{"compound": "2×2-reconstructed AlN(0001) surface with N adatoms and H coverage", "system": "reaction InCH3(g) → InCH3* (adsorption of a growth species), surface cell area 1.00 nm²", "method": "rev-vdW-DF2//r2SCAN+rVV10", "remark": "not checked against measurements; a bond of the slab itself opens", "energy change on adsorption ΔE [eV]": -1.22}
{"compound": "atomic Si on the stepped Ir(211) surface", "system": "silicon in the energetically favored site, area density 1.4 nm⁻²", "method": "RPBE on rescaled rev-vdW-DF2 geometries", "remark": "the same calculation in rev-vdW-DF2 missed its lab check on pure metals", "adsorption energy (Si taken from solid Si, negative if exothermic) [eV]": -2.05}
{"compound": "BH3 on an initially clean (110) surface of RuAl", "system": "molecularly adsorbed at 1.00 per nm²", "method": "r2SCAN+rVV10", "remark": "this method missed its lab check; partly dissociated, with a bond stretched by over 18%", "energy of adsorption from half an isolated B2H6 molecule [eV]": -1.83}
{"compound": "NH3/SiO2 (single molecule on a pristine free-standing hexagonal bilayer)", "method": "rev-vdW-DF2 on r2SCAN+rVV10 geometries", "remark": "r2SCAN+rVV10 missed its lab check on the few such cases measured", "physisorption binding energy Eb (negative for a bound state) [eV]": -0.131, "adsorption energy in the well inside the pore (vs. free gas, negative if bound) [eV]": -0.035}
{"compound": "clean (001) surface of GaAs in the β2(2×4) structure", "system": "reaction InCH3(g) → InCH3* (adsorption of a growth species), surface cell area 2.55 nm²", "method": "RPBE//r2SCAN+rVV10", "remark": "not checked against measurements", "energy change on adsorption ΔE [eV]": -1.09}
{"compound": "AlMe2Cl adsorbed on GaN(10-10), with one OH on each top Ga and one H on each top N", "system": "molecularly adsorbed at 1.01 per nm²", "method": "RPBE-D3//r2SCAN+rVV10", "remark": "not checked against measurements", "adsorption energy referenced to ½ [Me2AlCl]2 [eV]": -1.03}
{"compound": "AlMe2Cl adsorbed on bare bixbyite Y2O3(111)", "system": "molecularly adsorbed at 0.52 per nm²", "method": "RPBE-D3//r2SCAN+rVV10", "remark": "not checked against measurements; partly dissociated, with a bond stretched by over 18%", "adsorption energy referenced to ½ [Me2AlCl]2 [eV]": -2.52}
{"compound": "BH3 adsorbed on Si(100)-(2×1), with one OH and one H on each dimer, and every OH on the same side of the row", "system": "coverage 0.85 per nm², intact", "method": "rev-vdW-DF2//r2SCAN+rVV10", "remark": "not checked against measurements", "energy of adsorption from half an isolated B2H6 molecule [eV]": -0.11}
{"compound": "AlCl3 adsorbed on fluorinated wurtzite ZnO(0001), with 5.6 bridging F per nm²", "system": "coverage 0.92 per nm², intact", "method": "r2SCAN+rVV10", "remark": "not checked against measurements; partly dissociated, with a bond stretched by over 18%; the slab has an unscreened polarization field; at best metastable, as a reacted form is lower in r2SCAN+rVV10; a bond of the surface opens", "energy of adsorption from half an isolated Al2Cl6 molecule [eV]": -2.96}
{"compound": "H-covered InN(0001)", "system": "reaction GaCH3(g) → GaCH3* (adsorption of a growth species), H on three top atoms in four, 1.30 nm² cell", "method": "HSE06-D3(BJ)//r2SCAN+rVV10", "remark": "not checked against measurements", "energy change on adsorption ΔE [eV]": -2.57}
{"compound": "atomic N on the Al/Ni-terminated NiAl(110) surface", "system": "1.4 N atoms/nm², most stable site", "method": "rev-vdW-DF2", "remark": "this method missed its lab check on pure metals", "E_ads(N) vs. NH3(g) − 3/2 H2(g) (exothermic if < 0) [eV]": 0.46}
{"compound": "one NO molecule on free-standing monolayer h-BN with a triangular nine-atom hole (six B and three N) whose 9 rim atoms each carry one H", "method": "r2SCAN+rVV10", "remark": "r2SCAN+rVV10 missed its lab check on the few such cases measured", "adsorption energy (in its physisorption well on the way out, negative if bound) [eV]": -0.241, "adsorption energy (in its physisorption well on the way in, negative if bound) [eV]": -0.189, "barrier to pass through the sheet from its deepest physisorption well [eV]": 0.176}
{"compound": "one CH4 molecule on free-standing pristine graphene", "method": "r2SCAN+rVV10", "remark": "r2SCAN+rVV10 missed its lab check on the few such cases measured", "physisorption binding energy Eb (negative for a bound state) [eV]": -0.137}
{"compound": "one H2 molecule on free-standing monolayer 1H-WS2 with two S vacancies, one in each face and as close as they can be", "method": "HSE06-D3(BJ) on r2SCAN+rVV10 geometries", "remark": "r2SCAN+rVV10 missed its lab check on the few such cases measured; the molecule can also react with the sheet", "physisorption binding energy Eb (negative for a bound state) [eV]": -0.102}
{"compound": "AlCl3 adsorbed on fluorinated anatase TiO2(001), with 4.7 terminal F per nm²", "system": "molecularly adsorbed at 0.78 per nm²", "method": "r2SCAN+rVV10", "remark": "not checked against measurements; the real surface's reconstruction is left out", "energy of adsorption from half an isolated Al2Cl6 molecule [eV]": -1.25}
{"compound": "AlCl3 on the bare gold (111) surface", "system": "molecularly adsorbed at 0.86 per nm²", "method": "r2SCAN+rVV10", "remark": "this method missed its lab check; the real surface's reconstruction is left out", "energy of adsorption from half an isolated Al2Cl6 molecule [eV]": -0.58}
{"compound": "AlMe3 adsorbed on bare amorphous Al2O3", "system": "molecularly adsorbed at 0.90 per nm²", "method": "HSE06-D3//r2SCAN+rVV10", "remark": "not checked against measurements; one small patch, and a learned potential made the glass; at best metastable, as a reacted form is lower in r2SCAN+rVV10", "adsorption energy relative to ½ Al2Me6 [eV]": -2.16}
{"compound": "N adsorbed on Ru(10-10)", "system": "nitrogen in the energetically favored site, area density 1.4 nm⁻²", "method": "BEEF-vdW on rescaled rev-vdW-DF2 geometries", "remark": "the same calculation in rev-vdW-DF2 missed its lab check on pure metals", "E_ads(N) vs. NH3(g) − 3/2 H2(g) (exothermic if < 0) [eV]": 0.29}
{"compound": "bare ZrN(100) with adsorbed AlMe2Cl", "system": "molecularly adsorbed at 0.73 per nm²", "method": "r2SCAN+rVV10", "remark": "this method missed its lab check", "adsorption energy referenced to ½ [Me2AlCl]2 [eV]": -2.20}
{"compound": "AlMe3 adsorbed on Co(0001), with a full layer of H in fcc hollows", "system": "molecularly adsorbed at 1.19 per nm²", "method": "rev-vdW-DF2", "remark": "not checked against measurements", "adsorption energy relative to ½ Al2Me6 [eV]": -0.05}
{"compound": "AlMe2Cl adsorbed on amorphous Si3N4 with 4.3 F and 4.3 NH per nm²", "system": "molecularly adsorbed at 0.86 per nm²", "method": "HSE06-D3//r2SCAN+rVV10", "remark": "not checked against measurements; one small patch, and a learned potential made the glass; the surface is metastable, as it has a lower form", "adsorption energy referenced to ½ [Me2AlCl]2 [eV]": -0.73}
{"compound": "BH3 on the bare molybdenum (110) surface", "system": "molecularly adsorbed at 0.89 per nm²", "method": "rev-vdW-DF2", "remark": "the same calculation in r2SCAN+rVV10 missed its lab check", "energy of adsorption from half an isolated B2H6 molecule [eV]": -1.95}
{"compound": "Cl adsorbed on Pd(111)", "system": "chlorine in the energetically favored site, area density 1.7 nm⁻²", "method": "BEEF-vdW on rescaled rev-vdW-DF2 geometries", "remark": "the same calculation in rev-vdW-DF2 missed its lab check on pure metals", "adsorption energy (Cl taken from gaseous HCl minus ½ H2, negative if exothermic) [eV]": -0.77}
{"compound": "one H2O molecule on free-standing monolayer 1H-MoS2 with one S vacancy in the upper face", "method": "HSE06-D3(BJ) on r2SCAN+rVV10 geometries", "remark": "r2SCAN+rVV10 missed its lab check on the few such cases measured", "adsorption energy (in its physisorption well on the upper side, negative if bound) [eV]": -0.232}